Simulation summary

GeVCSn (P3m1) was studied in PET-OMat-S (machine-learned potential), where its shear modulus (Hill average) equals 14.51 GPa, its Young's modulus (Hill average) equals 40.53 GPa, its elastic constant C11 equals 80.33 GPa, its elastic constant C12 equals 46.99 GPa, its elastic constant C13 equals 83.15 GPa and its elastic constant C33 equals 132.2 GPa.
Within LDA, Sn2SeTe (P4/mmm) (at a pressure of 1.5 GPa) is found to have a shear modulus (Hill average) of 32.90 GPa, a Young's modulus (Hill average) of 83.35 GPa, an elastic constant C11 of 102.6 GPa, an elastic constant C12 of 67.05 GPa, an elastic constant C13 of 8.66 GPa and an elastic constant C33 of 161.7 GPa.